DFT results

Mn5Sc2B4 (space group Fmmm); r2SCAN; magnetisation μ0M 0.82 T; spin polarisation P(EF) -49 %
GaMnTa6 (space group Pm-3); r2SCAN; E_f -0.10 eV/atom
AgRbH2Cl4 (space group I222); r2SCAN+rVV10; dNN(H–Cl) 1.56 Å; dNN(Ag–Cl) 2.62 Å; dNN(Rb–Cl) 3.28 Å
AgPd2Mn (space group I4/mmm); r2SCAN; dNN(Mn–Pd) 2.76 Å; dNN(Pd–Ag) 2.76 Å
CuY2KBr8 (space group P-1); r2SCAN+rVV10; 3p-projected electron count per K site in the occupied bands 6.0; mean energy of the filled potassium 3p states measured from the valence band edge -13.15 eV; 4d-projected electron count per Y site in the occupied bands 1.6; 3d-projected electron count per Cu site in the occupied bands 9.8; mean energy of the filled copper 3d states measured from the valence band edge -0.49 eV; 4p-projected electron count per Br site in the occupied bands 5.4
Ba4BiSn3O12 (space group Im-3m); r2SCAN; abs. cross section per particle volume (small sphere in water, 400–700 nm) 4.9 μm²/μm³; abs. cross section per particle volume (small sphere in water, 700–1350 nm) 0.82 μm²/μm³
PdNi7Si8 (space group P-1); r2SCAN; PDOS(EF) of nickel 3d orbitals per eV per atom of Ni 0.28; PDOS(EF) of palladium 4d orbitals per eV per atom of Pd 0.12; PDOS(EF) of silicon 3p orbitals per eV per atom of Si 0.19
Na2Co(HPO3)2 (space group P212121); r2SCAN+U; Vzz at the Co nucleus 8.93 ×10²¹ V/m²; ηQ(Co) 0.62; absolute value of the nuclear quadrupole coupling constant of cobalt 90.7 MHz; Co NQR frequency ν_NQR (highest line) 18.6 MHz
beta-V6Fe4Cu3O24; r2SCAN+U; 3d-projected electron count per Cu site in the occupied bands 9.1; mean energy of the filled copper 3d states measured from the valence band edge -3.29 eV; 3d-projected electron count per Fe site in the occupied bands 5.6; mean energy of the filled iron 3d states measured from the valence band edge -5.74 eV; 3d-projected electron count per V site in the occupied bands 2.9; mean energy of the filled vanadium 3d states measured from the valence band edge -3.36 eV
V2Pt3S8 (space group Pbam); r2SCAN; Vzz at the V nucleus -3.98 ×10²¹ V/m²; ηQ(V) 0.92; absolute value of the nuclear quadrupole coupling constant of vanadium 5.00 MHz; V NQR frequency ν_NQR (highest line) 0.974 MHz
Cu2Pt3Ni (space group P4/mmm); r2SCAN+SOC; magnetic anisotropy constant K -4.18 MJ/m³; E_MCA -2.1 meV per magnetic atom
Al3MoSc4 (space group I4/mmm); r2SCAN; reflectivity for light of wavelength 450 nm 54 %; reflectivity for light of wavelength 550 nm 51 %; reflectivity for light of wavelength 633 nm 53 %; reflectivity for light of wavelength 650 nm 52 %
ScPdLa2O6 (space group C2/m); HSE06; theoretical band gap 2.43 eV
Cu3Se2F2 (space group P21/c); r2SCAN; 3d-projected electron count per Cu site in the occupied bands 9.5; mean energy of the filled copper 3d states measured from the Fermi level -2.50 eV; 4p-projected electron count per Se site in the occupied bands 4.6; mean energy of the filled selenium 4p states measured from the Fermi level -3.23 eV; 2p-projected electron count per F site in the occupied bands 5.7; mean energy of the filled fluorine 2p states measured from the Fermi level -5.43 eV
C11H9Cl2N3O4 (space group P-1); r2SCAN+rVV10; ⟨V_Bader⟩(C) 8.6 Å³; ⟨V_Bader⟩(H) 4.6 Å³; ⟨V_Bader⟩(O) 16.5 Å³; ⟨V_Bader⟩(N) 16.6 Å³; ⟨V_Bader⟩(Cl) 27.3 Å³
Al2Ru2LaB (space group P4/mmm); r2SCAN; 5d-projected electron count per La site in the occupied bands 2.2; mean energy of the filled lanthanum 5d states measured from the Fermi level -2.54 eV; 4f-projected electron count per La site in the occupied bands 0.2; mean energy of the filled lanthanum 4f states measured from the Fermi level -1.66 eV; 4d-projected electron count per Ru site in the occupied bands 7.4; mean energy of the filled ruthenium 4d states measured from the Fermi level -2.73 eV
Ru4MoV5 (space group P4/mmm); r2SCAN; dNN(V–Ru) 2.59 Å; dNN(V–Mo) 2.60 Å
K4CaF6 (space group R-3c); r2SCAN; E_f -3.26 eV/atom
Al4CuNi5 (space group P4/mmm); r2SCAN; hyperbolic bandwidth 0.00 eV; mean ε2 over 800–2500 nm (interband only, no Drude term) 22
Co4MnSc (space group F-43m); r2SCAN+SOC; magnetic polarization J (spin only) 1.51 T
Ga2PtSr3 (space group Pnma); r2SCAN; average Sr Bader charge 1.28 e; average Pt Bader charge -1.72 e; average Ga Bader charge -1.07 e
ordered YSe0.2S0.8 (space group C2/m); r2SCAN; single-crystal elastic constant C46 -29.3 GPa
Ba3Au4Si4 (space group C2/m); r2SCAN; PDOS(EF) of barium 5d orbitals per eV per atom of Ba 0.55; PDOS(EF) of gold 5d orbitals per eV per atom of Au 0.13; PDOS(EF) of silicon 3p orbitals per eV per atom of Si 0.65
MnICl (space group P21/c); HSE06; max abs(m) in Mn atomic spheres 4.50 μ_B